Computed values

Q: What does PBEsol on HSE06 geometries give for Mn incorporated on the Ga sublattice complexed with a Be interstitial (Mn_Ga–Be_i) in GaN (charge +2, spin 2, about Cs symmetry, nucleus: Ga with 4 N at 1.94 to 1.98 Å, 3.15 Å from the atom with the most spin, mean of 2 alike) (remark: the isotropic part lacks core polarization)?
A: The isotropic hf interaction constant a of ⁶⁹Ga is 10.8 MHz and the ⁶⁹Ga anisotropic hyperfine parameter b (A∥ = a + 2b) is 0.64 MHz.

Q: What does DD-PBE0 on HSE06 geometries give for Sn incorporated on the Ga sublattice complexed with an O self-interstitial (Sn_Ga–O_i) in monoclinic Ga2O3 (charge 0, spin 1/2, on the Ga site with 6 O at a mean 2.00 Å, about C1 symmetry, nucleus: Ga with 5 O at 1.83 to 2.22 Å, 2.22 Å from the atom with the most spin) (remark: this charge is never the stable one; the isotropic part lacks core polarization)?
A: The isotropic hf interaction constant a of ⁶⁹Ga is -67.6 MHz and the ⁶⁹Ga anisotropic hyperfine parameter b (A∥ = a + 2b) is -1.73 MHz.